## Ti(CH₃)Cl₃ + BCl₃ → TiCl₄ + BCl₂CH₃ (gas-phase ligand exchange)
PBE0-D3(BJ)//ωB97X-D3(BJ) results
remark: not checked against measurements
enthalpy change from reactants to products at 298 K: -96.4 kJ/mol

## rutile TiO₂(110) slab chlorinated to 2.6 terminal Cl and 2.6 bridging Cl per square nanometer, etch step *TiCl2 + HF(g) → *TiCl2-F + H (on 1 O), where F is shared with Ti (HF splitting its H-F bond), at a site where one Ti atom starts bonded to O at 1.83, O at 1.84, O at 1.96, O at 2.01, Cl at 2.47, Cl at 2.50 Å, 1.15 nm² cell
HSE06-D3(BJ)//r2SCAN+rVV10 results
remark: not checked against measurements; includes the strain of a crowded layer; other bonds change too; sensitive to the slab's thickness; the product isn't quite the equation's
E(product) − E(separated reactants): -0.75 eV

## *N₂O → *N₂ + *O on CH₂CHCH₂*-precovered Mo(110), 2.7 CH₂CHCH₂* nm⁻², 1.12 nm² cell
optB88-vdW//rev-vdW-DF2 results
remark: the same calculation in rev-vdW-DF2 missed its lab check on clean surfaces' barriers; an adsorbed state may be short-lived; it may split as it lands
barrier height from the adsorbed reactant to the transition state: 0.00 eV

## GaSb (F4̄3m), in shear on (110) along [001], other stresses relaxed
RPBE results
remark: not checked against measurements
engineering shear strain γm corresponding to the stress maximum: 28 %

## GeCl₄ + HN(CH₃)₂ → GeCl₃N(CH₃)₂ + HCl protolysis transition state in the gas phase, singlet path
ωB97X-D3(BJ) results
H-Cl distance (forming bond): 1.69 Å
Mayer bond index for the forming H-Cl bond: 0.49

## reaction Mo(N(CH3)2)* + H* → Mo* + HN(CH3)2* on Mo/Si-terminated tetragonal MoSi2(110)
r2SCAN+rVV10//rev-vdW-DF2 results
remark: this method puts whole depositions too far uphill
reaction energy relative to isolated adsorbed species, without coadsorbate interactions: 0.32 eV

## La₂Si₂O₇ (amorphous), one Ne atom, at one cell's bottleneck, centred 1.87 Å from the nearest atom of the undisturbed glass, closest contact Ne to O 2.37 Å, at the transition state
r2SCAN+rVV10 results
remark: a learned potential made the glass; bonds of the glass change; the gas only turns or shifts at the saddle; the top is approximate, as no saddle converged
Ne Bader charge: -0.05 e
max. atomic displ. (host atoms): 1.27 Å
strain energy E_strain of the host glass: 0.84 eV

## zinc-blende GaAs (F4̄3m), B-H pair (B_Ga–Hᵢ), charge 0, spin 1/2, about C3v symmetry, nucleus: As with 1 H at 2.02 Å and 3 Ga at 2.42 to 2.43 Å, with the most spin
hybrid DFT (HSE06) results
remark: the isotropic part lacks core polarization; in a test radical the isotropic part was over 25% off the all-electron value
⁷⁵As hyperfine principal component A1 (ordered by increasing magnitude): 39.4 MHz
⁷⁵As hyperfine principal component A2 (ordered by magnitude): 39.4 MHz
principal HFCC A(⁷⁵As), greatest in magnitude: 660 MHz

## gaseous PtCpMe3⁻, doublet, rearranged, anion of: (cyclopentadienyl)trimethylplatinum
ωB97X-D3(BJ) results
energy of zero-point vibrations: 5.183 eV

## Ru₂Al₃ (I4/mmm), Mn diffusion via vacancies, on Ru's site, paired with a vacancy of Ru
RPBE on r2SCAN geometries results
remark: the same calculation in r2SCAN missed its lab check; an upper bound
extrinsic diffusion activation energy (fixed vacancy concentration): 2.96 eV

## W (Im3̄m), tin as a solute on the (110) face, unreconstructed, with the step along [1-11], on the vicinal (5 4 -1) surface with terraces 11.6 Å wide, one Sn per 8.2 Å of step, relative to Sn in place of a top-layer W atom in the terrace's middle
DFT (PBEsol) results
remark: not checked against measurements; the guest largely left this site as it relaxed
site energy E_site of an impurity substituting for an outermost-layer W atom at the bottom of the step: 1.46 eV

## O vacancy with added H near the interface of SiO₂ on the polar faces of GaN, 2.5 Å into the amorphous SiO2 from interface 1, the Ga face, (0001), of GaN against SiO2
hybrid DFT (HSE06) results
remark: one site in one model; the passivant doesn't stay bonded at the defect; this method missed its lab check
defect transition level (+1/-1) above EV of GaN: 2.62 eV